First-principles data

Task: estimate the GGA-PBEsol result for tungsten substituted for cobalt at the Σ11 (113)[1-10] symmetrical tilt grain boundary in fluorite-structured CoSi<sub>2</sub> (one solute per 0.94 nm² of boundary area) (remark: not checked against measurements).
Answer: energy change on moving the solute from a substitutional site in bulk CoSi<sub>2</sub> to the most stable segregation site -1.72 eV

Q: What does r²SCAN give for P substituting for Co at the coincidence interface of Si-terminated CoSi2(111) with Ta-terminated WC-type TaN(0001) (solute on an Co site 1.8 Å from the interface, one per 0.86 nm², 7:12 cell match, 10.9° rotation, TaN strain -2.2% and -2.2%) (remark: not checked against measurements; an idealized interface, with no sites tried inside the TaN)?
A: The E<sub>seg</sub> relative to a substitutional site in bulk CoSi<sub>2</sub> (negative if bound) is 0.47 eV.